## trigonal HfMn₂O₆ (P3̄1m)
mTASK results
remark: not the ground state
magnetic moment: 0.67 μB per atom

## monoclinic SnCl₂ (C2/m), +2.4% equibiaxial strain in (100), other strain components zero
r2SCAN+rVV10 results
energy relative to the unstrained cell: 5.549 meV/atom
mean in-plane stress, positive in tension: 1.291 GPa

## orthorhombic SrIn₂ (Imma)
TM results
computed band gap: 0.00 eV

## rhombohedral ordered AlP₀.₂₅Sb₀.₇₅ (R3m)
rMS-RPBEl results
remark: doubtful: it includes the strain energy of another functional's geometry
formation energy: -0.23 eV per atom

## Sc3Se2S2 (C2/m), +2% biaxial strain in the (001) plane
MACE-MPA-0 (machine-learned potential) results
volume: 22.0 Å³ per atom

## MnMo3Co4 (I4/mmm)
MACE-MPA-0 (machine-learned potential) results
bulk modulus: 184 GPa

## TiGa (Cmcm)
GGA-PBEsol results
formation energy: -0.49 eV per atom

## AlScIn2N4 (Cm)
HSE results
computed band gap: 2.69 eV

## LiH3O2 (C2/m)
SevenNet-0+D3(BJ) (machine-learned potential) results
formation energy: -1.41 eV per atom
experimental value: formation enthalpy = -788.01 kJ/mol, or -1.3612 eV/atom (298.15 K)

## triclinic CsTaOBrCl₃ (P1)
r²SCAN results
static dielectric constant: 6.3

## tetragonal ordered Hf₀.₅Zr₀.₅Mo (P4/mmm), same cell size and shape as HfTaMo₂
r²SCAN results
density of states within about 0.2 eV of the Fermi level: 1.497 states/eV per atom
mean Fermi velocity: 4.324 10⁵ m/s
Drude plasma energy (mean over directions): 8.199 eV
Drude plasma energy (in the basal plane): 8.153 eV
Drude plasma energy (along c): 8.290 eV
resistivity times mean free path, ρλ (mean over directions): 4.255 10⁻¹⁶ Ω m²

## trigonal TiZrTaSe₆ (P3m1)
HSE results
computed band gap: 0.00 eV

## triclinic Be₂Al₂Si₂P₅N (P1), uniaxial [100] strain of -3.6%, laterally clamped
HSE results
computed band gap: 1.37 eV

## orthorhombic ordered Cs₀.₅Rb₀.₅NaTiO₃ (Amm2)
r²SCAN results
static dielectric constant: 10.4

## rhombohedral ZrSHCl (R3m)
HSE06+D3(BJ) results
lowest optical phonon at the zone centre (negative if imaginary): 198.5 cm⁻¹

## hexagonal SrCuGe (P6₃/mmc), +1.6% equibiaxial strain in (112̄0), other strain components zero
PET-MAD-S 1.6 (machine-learned potential) results
lowest optical phonon at the zone centre (negative if imaginary): 66.85 cm⁻¹